| Crystal | System | Functional | Remark | Initial-state chemical shift of the O 1s binding energy from its mean in the defect-free film [eV] | Initial-state O 1s core-level binding energy shift relative to the same atom in the defect-free structure [eV] |
|---|---|---|---|---|---|
| amorphous-phase InGaZnO4 | O atom (bonded to 1 Ga and 3 Zn; 3.14 Å from the defect) at interstitial H (charge +1; as a hydroxyl; nearest metals Ga at 2.5 Å, Ga at 2.6 Å, In at 2.6 Å, Ga at 2.9 Å and Zn at 3.1 Å) | r2SCAN | not checked against measurements; a learned potential made the glass; without the cell's charged background, about 0.2 eV higher per unit of positive charge; with the core hole its sign may differ | 0.50 | 0.03 |